Calculated properties

a mean-field microkinetic model on RPBE//rev-vdW-DF2 (worse than guessing on published processes) predicts that thermal ALD of Mo on Mo(110) from MoCl5, then Zn(C2H5)2 (doses: 10 Pa for 2 s then 100 Pa for 10 s, with 5 s purges) (remark: this model missed its lab check; no growth of Mo, with solid MoCl2 favoured; that may be false, as this functional puts deposition too far uphill) has a net Mo growth per cycle (100 °C) of 0.00 atoms/nm², a net Mo growth per cycle (200 °C) of 0.00 atoms/nm² and a net Mo growth per cycle (300 °C) of 0.00 atoms/nm².